Calculations on Pb3Hg2Se2Te3 (R3m, #160) with DFT-r2SCAN yield a formation energy of -0.34 eV per atom.

Calculations on germanium tetrabromide (C2/c, #15) (under 8 GPa pressure) with DFT-r2SCAN yield a mean electron effective mass of 1.02 electron masses.